DFT results

1. Ti3Ni2Zn3 (P-62m): optPBE-vdW formation energy -0.3 eV/atom